2H-WTe₂, temperature: 900, carriers: electrons, doping: 19 by strained cells' stresses (r2SCAN+rVV10) -> longitudinal elastic modulus (AMSET input) 84 GPa
tetragonal ordered AgIn₀.₅Al₀.₅Te₂ (space group I4̄, no. 82) by strained cells' stresses (r2SCAN+rVV10) -> longitudinal elastic modulus (AMSET input) 67 GPa
hexagonal NaBaBi (space group P6̄2m, no. 189) by strained cells' stresses (r2SCAN+rVV10) -> longitudinal elastic modulus (AMSET input) 52 GPa
Au3Ge5P6 (space group I-43m), temperature: 900, bands: hse06, carriers: electrons, doping: 19 by strained cells' stresses (r2SCAN+rVV10) -> longitudinal elastic modulus (AMSET input) 146 GPa
tetragonal AgAlSi₂As₄ (space group I4̄, no. 82), temperature: 600, bands: hse06, carriers: electrons, doping: 19 by strained cells' stresses (r2SCAN) -> longitudinal elastic modulus (AMSET input) 131 GPa
tetragonal Cu₂InBSe₄ (space group I4̄, no. 82) by strained cells' stresses (r2SCAN) -> longitudinal elastic modulus (AMSET input) 118 GPa
tetragonal Hg₂GeTe₄ (space group I4̄, no. 82), temperature: 600, bands: hse06, carriers: electrons, doping: 19 by strained cells' stresses (r2SCAN+rVV10) -> longitudinal elastic modulus (AMSET input) 55 GPa
cubic Y₃Au₃Sb₄ (space group I4̄3d, no. 220), temperature: 600, bands: hse06, carriers: holes, doping: 19 by strained cells' stresses (r2SCAN+rVV10) -> longitudinal elastic modulus (AMSET input) 151 GPa